Calculations on the reaction CF3CO* → CF2CO* + F* on Ir(211) with r2SCAN+rVV10//rev-vdW-DF2 (remark: not checked against measurements) yield a reaction energy with each species adsorbed separately of -0.41 eV.
Calculations on the (C_O–Sn_Hf) defect complex in monoclinic hafnium dioxide (charge -2, on the O site with 4 Hf at 2.14 to 2.25 Å, atom: C with 1 Sn at 2.05 Å, 3 Hf at 2.16 to 2.18 Å and 1 O at 2.62 Å, part of the defect) with r2SCAN ΔSCF (remark: such values missed their lab check) yield a C 1s XPS chemical shift vs. interstitial C (q = +4) of -11.83 eV, a C 1s initial-state CLS vs. C_i (q = +4) of -10.28 eV and a final-state contribution to the C 1s core-level shift relative to interstitial C in charge state +4 of -1.55 eV.
Calculations on W on Ga's site in zinc-blende GaP (space group F-43m) (net spin 2 μB at charge +1 and 1 μB at charge 0) with r2SCAN meta-GGA yield a configuration-coordinate difference ΔQ between the q = +1 and q = 0 equilibrium geometries of 0.97 amu^½ Å and a maximum atomic displacement between charge states +1 and 0 of 0.03 angstrom.
With rev-vdW-DF2//r2SCAN+rVV10, we obtain for the reaction [C2F3O2]* + Hf(NMe2)4 → NMe2* + [C2F3O2]Hf(NMe2)3 (Hf(NMe2)4 = tetrakis(dimethylamido)hafnium) at a full inhibitor layer of CF3COOH (bound by CF3COOH + NH2* → C2O2F3* + NH3; 3.4 per nm²), less one molecule per cell, on amorphous Si3N4 with 4.3 NH2 and 4.3 NH per nm² (1.16 nm² cell) (remark: not checked against measurements; its edge-sharing tetrahedra may be unusually reactive; one patch of a glass that a learned potential made; the slab has a lower form) a ΔE_rxn (separated reactants → adsorbed products) of -1.26 eV and an energy of the separated products relative to the separated reactants of -0.83 eV.
With rev-vdW-DF2, we obtain for Al/Ni-terminated NiAl(110) with adsorbed cyclo-C(CHCH₃)CHCHCHCH an adsorption zero-point energy difference, adsorbed minus free state of -0.02 eV, a Bader charge on the adsorbate (net) of -1.28 e, a work function change upon adsorption at one adsorbate per 0.94 nm² of -0.75 eV and an upper end of the adsorbate's harmonic vibrational spectrum of 3111 cm^-1.
Calculations on D513 Cu2Al3(11-20) with one adsorbed C atom per cell (in-plane cell area 142 Å²) with PBEsol + Boltzmann transport (remark: the same calculation in r2SCAN missed its lab check on pure metals; a wider cell would probably scatter more) yield a non-specularity 1 − p of electron scattering (0 if specular) of 0.645, a Δρ·d per surface, thick-film limit, averaged over current directions of 17.35 μΩ cm nm, an excess resistivity × film thickness per surface, thick-film limit, for current flow along [0001] of 20.45 μΩ cm nm, an excess resistivity × film thickness per surface, thick-film limit, for current flow along [11̄00] of 14.24 μΩ cm nm, a cross section for diffuse scattering per defect of 52.3 Å² and a defect contribution to resistivity times film thickness, relative to the clean surface and normalized to 1 defect/nm² of 14.08 μΩ cm nm.
Calculations on an O atom (bonded to 3 In at 2.10 to 2.17 Å) in amorphous oxide of In and Zn in the atomic ratio 5:1 (defect-free quenched configuration #2) with r2SCAN with semicore states (remark: such values missed their lab check; a learned potential made the glass) yield a C_Q(¹⁷O) of 6.02 MHz.
With PBEsol ΔSCF on r2SCAN+rVV10 geometries, we obtain for an N atom (bonded to 3 C, and to Rh of the surface) of intact adsorbed NMe3 on bare Rh(111) slab (coverage = 1.01/nm2) (remark: not checked against measurements) a core-level N 1s binding-energy shift (relative to N bonded to 3 C in gaseous NMe3, after adding the adsorbate-free surface's work function) of 0.54 eV.
Calculations on the point defect F_O in α-aluminium oxide (space group R3̄c) (q = +1, without phonon-carrier scattering, orientational average) with HSE06 (partly with r2SCAN force constants) + T-matrix and Boltzmann transport (remark: the same calculation in r2SCAN missed its lab check on dopants that give free carriers; the defect's scattering is probably a little low) yield a defect concentration for a 10% reduction in lattice thermal conductivity at 300 K of 1.7e+20 cm⁻³.
With HSE06 hybrid DFT, we obtain for Sn on S's site in wurtzite CdS (space group P63mc) an E(0/-) - E_VBM of 1.92 eV and an E_CBM - E(0/-) of 0.31 eV.
Calculations on the etch step (*O)3Si(OH) + HF(g) → (*O)3SiF + H2O(g) (HF replacing OH) on α-cristobalite SiO₂(101) with 4.9 ≡Si-OH per nm² (one OH per surface Si bearing it) (in-plane supercell area: 1.63 nm2) with ωB97M-V//r2SCAN+rVV10 with a CCSD(T) cluster correction (remark: not checked against measurements) yield an adsorption energy E_ads prior to reaction, with negative values for exothermic adsorption of -0.58 eV, a net reaction energy including product desorption, relative to the separated reactants of -0.23 eV, a reaction energy before product desorption, relative to the separated reactants of -0.59 eV and a product desorption energy of 0.36 eV.
Calculations on the gas-phase dissociative electron attachment e⁻ + H2O2 → OH⁻ + OH (parent molecule: hydrogen peroxide) with B2GP-PLYP-D3(BJ)//ωB97X-D3(BJ) (remark: not checked against measurements) yield a thermochemical threshold at 0 K of 0.17 eV.
Calculations on the gas-phase silylation Al(CH3CH(CH3)O)(CH3)2 + SiH4 → Al(CH3CH(CH3)O)(SiH3)(CH3) + CH4 with transition-state theory with Eckart tunneling on ωB97M-V//ωB97X-D3(BJ) (remark: not checked against measurements) yield a log10 k at 100 °C (high-pressure limit, k in cm³ molecule⁻¹ s⁻¹) of -35.3, a log10 k at 200 °C (high-pressure limit, k in cm³ molecule⁻¹ s⁻¹) of -30.9, a log10 k at 300 °C (high-pressure limit, k in cm³ molecule⁻¹ s⁻¹) of -27.9 and a log10 k at 400 °C (high-pressure limit, k in cm³ molecule⁻¹ s⁻¹) of -25.7.
Calculations on a free-standing (100) film of 6 cation layers cut from polar orthorhombic (Pca21) Hf0.5Zr0.5O2 (polar axis c, Hf and Zr in alternate planes, with 3 H2O taken up on each face per 26 Å² cell) with one-shot HSE06 on r2SCAN+rVV10 orbitals and geometries (remark: not checked against measurements; some molecules are loosely bound and turn easily; sensitive to the arrangement of H) yield a ΔIP vs. bare film (bulk VBM reference, mean of both surfaces) of -1.99 eV.
Calculations on N in an interstitial site of the Σ3 (112)[11̄0] symmetrical tilt boundary in CsCl-structured IrAl (one solute per 0.88 nm² of boundary area) with RPBE (remark: not checked against measurements) yield a ΔE_seg for the preferred segregation site, vs an interstitial site in bulk IrAl (<0 = bound) of -1.82 eV.
Calculations on the gas-phase dissociative ionization e⁻ + CuH(dmap) → Cu(dmap) + H⁺ + 2 e⁻ (dmap: 1-dimethylamino-2-propoxo) with B2GP-PLYP-D3(BJ)//ωB97X-D3(BJ) (remark: not checked against measurements) yield a thermochemical threshold at 0 K of 15.23 eV.
Calculations on the reaction SiHOCH(CH2N(CH3)2)(CH3)* → SiOCH(CH2N(CH3)2)(CH3)* + H* on Ni/Si-terminated NiSi(010) (axes b < a < c) with rev-vdW-DF2 (remark: not checked against measurements) yield a reaction energy with each species adsorbed separately of -0.27 eV.
With ωB97M-V//ωB97X-D3(BJ), we obtain for the gas-phase dissociation hfac⁻ → CF3CCHC(O)CF3⁻ + O (parent molecule: the neutral radical of the hexafluoroacetylacetonato ligand) (remark: not checked against measurements) a fragmentation energy at 0 K of 6.32 eV.
Calculations on the reaction HfCl4 → HfCl3* + Cl* at a full inhibitor layer of acetic acid (bound by AcOH → C2H3O2* + ½ H2; 6.8 per nm²) on bare Co(0001) (1.47 nm² cell, gas at 10 Pa) with transition-state theory on r2SCAN+rVV10 (remark: not checked against measurements; from a constrained structure, not a true saddle; the inhibitors move aside, over an unknown barrier; the top may be a constrained point on the way into the layer; with estimated vibrations) yield a log10 of the prefactor of the reaction from the adsorbed state in s⁻¹ at 250 °C of 12.1 and a log10 k_fwd (k_fwd in s⁻¹, adsorbed reactant) at 250 °C of 7.3.
Calculations on the transition state of the gas-phase reaction HfCp2Cl2 + B(OH)(OSiH3)2 → Hf(OB(OSiH3)2)Cp2Cl + HCl (singlet path; second reactant: a molecular model of boron's hydroxyl; surface modeled: silica) with ωB97X-D3(BJ) yield an imag. freq. (abs. value) of 174 cm^-1 and a q_Hirshfeld (first reactant fragment) of 0.07 e.
Calculations on the gas-phase dissociative ionization e⁻ + VMe2 → VMe⁺ + CH3 + 2 e⁻ with CCSD(T)//ωB97X-D3(BJ) (remark: not checked against measurements; a structure keeps a stray imaginary mode) yield a thermochemical threshold at 0 K of 9.28 eV.
Calculations on a Cl atom (bonded to Si, and to Mg of the surface; one of 4 alike) of intact adsorbed SiCl4 on clean (100) surface of MgO (coverage = 0.71/nm2) with r2SCAN on r2SCAN+rVV10 geometries (remark: a bond of the surface opens) yield a Bader atomic charge q(Cl) in the electronic ground state of -0.77 e, a QTAIM charge of Cl in the presence of the core hole, including the hole's charge of -0.02 e and an increase in the adsorbate's Bader electron population with the core hole (an overestimate of the charge transfer) of 0.14.
With HSE06 (relaxed in HSE06), we obtain for H_i in a-InGaZnO₄ (model 1 (168 atoms/cell), Fermi level at EC, reservoir ½H₂) (remark: a learned potential made the glass; not checked against measurements; includes a lasting rearrangement of the glass) a formation energy of the charge -1 defect at its most stable site as an OH group with two electrons trapped alongside of -0.16 eV.
With HSE06 hybrid DFT, we obtain for nitrogen incorporated in place of oxygen in an amorphous Ga-Zn-O network (Ga-to-Zn ratio of 1 to 1) (O site, originally CN = 3 with r(O–Ga) = 1.88, 1.88, 1.97 Å) (remark: a learned potential made the glass; not checked against measurements, and a related check on crystals missed; one site in one model) an E(+/-) - E_VBM of 1.60 eV.